AlGaInP3 [P3m1, trigonal] by DFT-PBEsol -> CBM effective mass 0.12 m_e
MoZrO5 [Pm, monoclinic] by PET-MAD-S 1.6 (machine-learned potential) (remark: without LO-TO splitting) -> highest optical phonon frequency at Γ 890 cm-1
Pb2Ni3S2 [R-3m, rhombohedral] by DFT (LDA) -> E_f -0.41 eV atom⁻¹
NiCoHfY [Pmc21, orthorhombic] by DFT-PBEsol -> electronic density of states near the Fermi level (within about 0.2 eV) 0.744 states/eV per atom